O solute at the fcc Al Σ3 (112)[1-10] STGB, 1.28 solute atoms per nm² | DFT-PBEsol (remark: the same calculation in r2SCAN missed its lab check) | segregation energy at the most stable site, relative to the most stable site in bulk Al (negative = bound) -0.12 eV